formula & space group & theory & L* (CIELAB colour) & CIELAB a* & color parameter b* & C* (CIELAB color) \\
\hline
Zn$_7$Ag$_3$Cu$_2$ & P2/m & r2SCAN meta-GGA & 88 & 1 & 1 & 2 \\